Simulation summary

| compound | symmetry | method | result |
|---|---|---|---|
| rhombohedral Ba2RuCuGa6 | R-3m, rhombohedral | r²SCAN | interband part of Im ε(ω) at a photon energy of 3 eV 14; interband part of Im ε(ω) at a photon energy of 5 eV 5.9 |
| orthorhombic SrRh2Al5 | Immm, orthorhombic | r²SCAN | interband part of Im ε(ω) at a photon energy of 3 eV 8.6; interband part of Im ε(ω) at a photon energy of 5 eV 6.6 |
| rhombohedral CaMg3Bi3 | R-3, rhombohedral | r²SCAN+rVV10 | interband part of Im ε(ω) at a photon energy of 0.5 eV 14; interband part of Im ε(ω) at a photon energy of 0.75 eV 11; interband part of Im ε(ω) at a photon energy of 1 eV 8.8; interband part of Im ε(ω) at a photon energy of 1.25 eV 6.5; interband part of Im ε(ω) at a photon energy of 1.5 eV 3.9; interband part of Im ε(ω) at a photon energy of 2 eV 1.0 |
| tetragonal Y3MgAg2 | P4/mmm, tetragonal | r²SCAN | interband part of Im ε(ω) at a photon energy of 3 eV 6.7; interband part of Im ε(ω) at a photon energy of 5 eV 4.2 |
| orthorhombic Pd3CuZn2 | Cmmm, orthorhombic | r²SCAN | interband part of Im ε(ω) at a photon energy of 0.5 eV 37; interband part of Im ε(ω) at a photon energy of 0.75 eV 33; interband part of Im ε(ω) at a photon energy of 1 eV 28; interband part of Im ε(ω) at a photon energy of 1.25 eV 23; interband part of Im ε(ω) at a photon energy of 1.5 eV 20; interband part of Im ε(ω) at a photon energy of 2 eV 15 |
| Y2IrAuAl4 | Amm2 | r²SCAN | interband part of Im ε(ω) at a photon energy of 3 eV 12; interband part of Im ε(ω) at a photon energy of 5 eV 9.2 |
| orthorhombic SrCaAg4 | Imm2, orthorhombic | r²SCAN | interband part of Im ε(ω) at a photon energy of 0.5 eV 63; interband part of Im ε(ω) at a photon energy of 0.75 eV 30; interband part of Im ε(ω) at a photon energy of 1 eV 19; interband part of Im ε(ω) at a photon energy of 1.25 eV 20; interband part of Im ε(ω) at a photon energy of 1.5 eV 19; interband part of Im ε(ω) at a photon energy of 2 eV 14 |
| Mo3N2 | R-3m | r²SCAN | interband part of Im ε(ω) at a photon energy of 3 eV 21; interband part of Im ε(ω) at a photon energy of 5 eV 15 |
| orthorhombic Nb4Mo3Ir | Pmmm, orthorhombic | r²SCAN | interband part of Im ε(ω) at a photon energy of 3 eV 20; interband part of Im ε(ω) at a photon energy of 5 eV 19 |
| orthorhombic BaSrZn4 | Imm2, orthorhombic | r²SCAN | interband part of Im ε(ω) at a photon energy of 0.5 eV 85; interband part of Im ε(ω) at a photon energy of 0.75 eV 56; interband part of Im ε(ω) at a photon energy of 1 eV 32; interband part of Im ε(ω) at a photon energy of 1.25 eV 20; interband part of Im ε(ω) at a photon energy of 1.5 eV 16; interband part of Im ε(ω) at a photon energy of 2 eV 20 |
| hexagonal Ba2Pd | P63mc, hexagonal | r²SCAN+rVV10 | interband part of Im ε(ω) at a photon energy of 3 eV 6.3; interband part of Im ε(ω) at a photon energy of 5 eV 2.5 |
| Y3InO | P4/nmm | r²SCAN | interband part of Im ε(ω) at a photon energy of 0.5 eV 33; interband part of Im ε(ω) at a photon energy of 0.75 eV 29; interband part of Im ε(ω) at a photon energy of 1 eV 27; interband part of Im ε(ω) at a photon energy of 1.25 eV 25; interband part of Im ε(ω) at a photon energy of 1.5 eV 27; interband part of Im ε(ω) at a photon energy of 2 eV 16 |
| orthorhombic Ni2InSn2 | Pmmn, orthorhombic | r²SCAN | interband part of Im ε(ω) at a photon energy of 0.5 eV 47; interband part of Im ε(ω) at a photon energy of 0.75 eV 47; interband part of Im ε(ω) at a photon energy of 1 eV 42; interband part of Im ε(ω) at a photon energy of 1.25 eV 37; interband part of Im ε(ω) at a photon energy of 1.5 eV 31; interband part of Im ε(ω) at a photon energy of 2 eV 23 |
| Ta5Co | Cmmm | r²SCAN | interband part of Im ε(ω) at a photon energy of 0.5 eV 93; interband part of Im ε(ω) at a photon energy of 0.75 eV 55; interband part of Im ε(ω) at a photon energy of 1 eV 42; interband part of Im ε(ω) at a photon energy of 1.25 eV 32; interband part of Im ε(ω) at a photon energy of 1.5 eV 28; interband part of Im ε(ω) at a photon energy of 2 eV 21 |
| monoclinic SbTeSe | C2/m, monoclinic | r²SCAN+rVV10 | interband part of Im ε(ω) at a photon energy of 0.5 eV 6.0; interband part of Im ε(ω) at a photon energy of 0.75 eV 12; interband part of Im ε(ω) at a photon energy of 1 eV 10; interband part of Im ε(ω) at a photon energy of 1.25 eV 13; interband part of Im ε(ω) at a photon energy of 1.5 eV 15; interband part of Im ε(ω) at a photon energy of 2 eV 14 |
| hexagonal YbPt3Ga2 | P6/mmm, hexagonal | r²SCAN | interband part of Im ε(ω) at a photon energy of 3 eV 6.1; interband part of Im ε(ω) at a photon energy of 5 eV 5.4 |
| orthorhombic Sc3PtGa2AlGe2 | Amm2, orthorhombic | r²SCAN | interband part of Im ε(ω) at a photon energy of 0.5 eV 30; interband part of Im ε(ω) at a photon energy of 0.75 eV 17; interband part of Im ε(ω) at a photon energy of 1 eV 19; interband part of Im ε(ω) at a photon energy of 1.25 eV 22; interband part of Im ε(ω) at a photon energy of 1.5 eV 20; interband part of Im ε(ω) at a photon energy of 2 eV 21 |
| rhombohedral SrCa2Zn2In2 | R-3m, rhombohedral | r²SCAN | interband part of Im ε(ω) at a photon energy of 3 eV 10; interband part of Im ε(ω) at a photon energy of 5 eV 3.4 |
| rhombohedral WMo7 | R-3m, rhombohedral | r²SCAN | interband part of Im ε(ω) at a photon energy of 3 eV 25; interband part of Im ε(ω) at a photon energy of 5 eV 24 |
| cubic YCu3Ni4O12 | Im-3, cubic | r²SCAN+U | interband part of Im ε(ω) at a photon energy of 3 eV 6.9; interband part of Im ε(ω) at a photon energy of 5 eV 3.5 |
| monoclinic CuGa | C2/m, monoclinic | r²SCAN | interband part of Im ε(ω) at a photon energy of 3 eV 12; interband part of Im ε(ω) at a photon energy of 5 eV 7.1 |
| orthorhombic TiNb5Mn6 | Immm, orthorhombic | r²SCAN | interband part of Im ε(ω) at a photon energy of 3 eV 29; interband part of Im ε(ω) at a photon energy of 5 eV 16 |
| orthorhombic ScZr2Ni4Ge4 | Immm, orthorhombic | r²SCAN | interband part of Im ε(ω) at a photon energy of 0.5 eV 33; interband part of Im ε(ω) at a photon energy of 0.75 eV 27; interband part of Im ε(ω) at a photon energy of 1 eV 23; interband part of Im ε(ω) at a photon energy of 1.25 eV 23; interband part of Im ε(ω) at a photon energy of 1.5 eV 25; interband part of Im ε(ω) at a photon energy of 2 eV 19 |
| orthorhombic La2NiC4 | Ibam, orthorhombic | r²SCAN | interband part of Im ε(ω) at a photon energy of 0.5 eV 31; interband part of Im ε(ω) at a photon energy of 0.75 eV 22; interband part of Im ε(ω) at a photon energy of 1 eV 19; interband part of Im ε(ω) at a photon energy of 1.25 eV 18; interband part of Im ε(ω) at a photon energy of 1.5 eV 9.9; interband part of Im ε(ω) at a photon energy of 2 eV 12 |
| Ba2NiPt3Sb4 | P-4m2 | r²SCAN | interband part of Im ε(ω) at a photon energy of 3 eV 8.5; interband part of Im ε(ω) at a photon energy of 5 eV 8.0 |
| Ru2Ir | Pnma | r²SCAN | interband part of Im ε(ω) at a photon energy of 3 eV 31; interband part of Im ε(ω) at a photon energy of 5 eV 8.6 |
| monoclinic Sc2Pt2Ga3Sn | Cm, monoclinic | r²SCAN | interband part of Im ε(ω) at a photon energy of 3 eV 16; interband part of Im ε(ω) at a photon energy of 5 eV 9.0 |
| orthorhombic La2Pt8Sb | Amm2, orthorhombic | r²SCAN | interband part of Im ε(ω) at a photon energy of 3 eV 13; interband part of Im ε(ω) at a photon energy of 5 eV 7.3 |
| Ti4C2As | Cmcm | r²SCAN | interband part of Im ε(ω) at a photon energy of 0.5 eV 47; interband part of Im ε(ω) at a photon energy of 0.75 eV 46; interband part of Im ε(ω) at a photon energy of 1 eV 36; interband part of Im ε(ω) at a photon energy of 1.25 eV 26; interband part of Im ε(ω) at a photon energy of 1.5 eV 20; interband part of Im ε(ω) at a photon energy of 2 eV 14 |
| orthorhombic Ba4Ag3Zn | Pmm2, orthorhombic | r²SCAN | interband part of Im ε(ω) at a photon energy of 0.5 eV 46; interband part of Im ε(ω) at a photon energy of 0.75 eV 38; interband part of Im ε(ω) at a photon energy of 1 eV 29; interband part of Im ε(ω) at a photon energy of 1.25 eV 24; interband part of Im ε(ω) at a photon energy of 1.5 eV 15; interband part of Im ε(ω) at a photon energy of 2 eV 6.9 |
| ScCo2 | Fd-3m | r²SCAN | interband part of Im ε(ω) at a photon energy of 3 eV 13; interband part of Im ε(ω) at a photon energy of 5 eV 8.1 |
| Ca2MgGa3Al4 | P-4m2 | r²SCAN | interband part of Im ε(ω) at a photon energy of 3 eV 25; interband part of Im ε(ω) at a photon energy of 5 eV 4.9 |